Computed values

gaseous TaCl4I⁻, doublet, anion of: tetrachloroiodotantalum by ωB97X-D3(BJ) => net atomic charge of tantalum in the Hirshfeld scheme 0.39 e, lowest Hirshfeld (stockholder) charge at any one chlorine centre -0.33 e, maximum Cl partial atomic charge (Hirshfeld) -0.21 e, net atomic charge of iodine in the Hirshfeld scheme -0.36 e, net Hirshfeld spin population at the Ta site 0.78, minimum Hirshfeld spin population on any Cl atom 0.00
gaseous TaCl5(PMe3)⁺, doublet, cation of: pentachloro(trimethylphosphine)tantalum by ωB97X-D3(BJ) => net atomic charge of tantalum in the Hirshfeld scheme 0.56 e, lowest Hirshfeld (stockholder) charge at any one chlorine centre -0.10 e, maximum Cl partial atomic charge (Hirshfeld) 0.02 e, Hirshfeld charge on the trimethylphosphine ligand 0.81 e, net Hirshfeld spin population at the Ta site 0.05, minimum Hirshfeld spin population on any Cl atom 0.01
gaseous TaCl5(NH3), name: amminepentachlorotantalum by ωB97X-D3(BJ) => net atomic charge of tantalum in the Hirshfeld scheme 0.56 e, lowest Hirshfeld (stockholder) charge at any one chlorine centre -0.18 e, maximum Cl partial atomic charge (Hirshfeld) -0.10 e, stockholder (Hirshfeld) charge on the ammine group 0.27 e
gaseous TaO(NH2)3⁻, doublet, anion of: triamidooxotantalum by ωB97X-D3(BJ) (remark: the ion is at best metastable) => net atomic charge of tantalum in the Hirshfeld scheme 0.44 e, net atomic charge of oxygen in the Hirshfeld scheme -0.56 e, q$_{min}$ (Hirshfeld, one amido ligand) -0.32 e, highest Hirshfeld charge on an NH2 ligand -0.25 e, net Hirshfeld spin population at the Ta site 0.80, net Hirshfeld spin population at the O site 0.01
gaseous Ta(iPr)F4, name: tetrafluoro(isopropyl)tantalum by ωB97X-D3(BJ) => net atomic charge of tantalum in the Hirshfeld scheme 0.90 e, Hirshfeld charge of the iPr ligand 0.00 e, lowest Hirshfeld (stockholder) charge at any one fluorine centre -0.24 e, maximum F partial atomic charge (Hirshfeld) -0.22 e
gaseous TaCl4(NMe2)⁺, doublet, cation of: tetrachloro(dimethylamido)tantalum by ωB97X-D3(BJ) => net atomic charge of tantalum in the Hirshfeld scheme 0.67 e, lowest Hirshfeld (stockholder) charge at any one chlorine centre -0.07 e, maximum Cl partial atomic charge (Hirshfeld) 0.00 e, partial charge of the N(CH₃)₂ ligand by Hirshfeld partitioning 0.46 e, net Hirshfeld spin population at the Ta site -0.01, minimum Hirshfeld spin population on any Cl atom 0.00
gaseous TaH2Cl3, name: trichlorodihydridotantalum by ωB97X-D3(BJ) => net atomic charge of tantalum in the Hirshfeld scheme 0.56 e, net charge on each H atom from Hirshfeld population analysis -0.10 e, lowest Hirshfeld (stockholder) charge at any one chlorine centre -0.13 e, maximum Cl partial atomic charge (Hirshfeld) -0.11 e
gaseous Ta(NH2)3⁻, doublet, anion of: triamidotantalum by ωB97X-D3(BJ) (remark: more diffuse functions might bind the anion more; the ion is at best metastable) => net atomic charge of tantalum in the Hirshfeld scheme -0.05 e, q$_{min}$ (Hirshfeld, one amido ligand) -0.34 e, highest Hirshfeld charge on an NH2 ligand -0.27 e, net Hirshfeld spin population at the Ta site 0.99, lowest integrated Hirshfeld spin density on an amido (NH2) ligand -0.02, highest Hirshfeld spin population of any NH2 group 0.02
gaseous TaF2(OH), name: difluoro(hydroxo)tantalum by ωB97X-D3(BJ) => net atomic charge of tantalum in the Hirshfeld scheme 0.54 e, net charge on each F atom from Hirshfeld population analysis -0.22 e, q$_{Hirshfeld}$(OH) -0.10 e
gaseous TaO2(OH)⁻, doublet, anion of: hydroxodioxotantalum by ωB97X-D3(BJ) => net atomic charge of tantalum in the Hirshfeld scheme 0.38 e, net Hirshfeld charge on each monatomic O ligand of the central Ta -0.56 e, q$_{Hirshfeld}$(OH) -0.27 e, net Hirshfeld spin population at the Ta site 0.98, Hirshfeld spin population on each terminal O atom bonded to the central Ta 0, Hirshfeld N$_α$ − N$_β$ for the hydroxo ligand 0.02
gaseous Ta(NMe2)5⁻, doublet, anion of: pentakis(dimethylamido)tantalum (PDMAT) by ωB97X-D3(BJ) (remark: the ion is at best metastable) => net atomic charge of tantalum in the Hirshfeld scheme 0.64 e, lowest Hirshfeld charge on a single dimethylamido ligand -0.35 e, maximum Hirshfeld charge among the dimethylamido ligands -0.30 e, net Hirshfeld spin population at the Ta site 0.75, lowest integrated Hirshfeld spin density on a dimethylamido (NMe2) ligand 0.02, highest Hirshfeld spin population of any NMe2 group 0.08
gaseous TaCl5, name: tantalum pentachloride by ωB97X-D3(BJ) => net atomic charge of tantalum in the Hirshfeld scheme 0.61 e, lowest Hirshfeld (stockholder) charge at any one chlorine centre -0.16 e, maximum Cl partial atomic charge (Hirshfeld) -0.10 e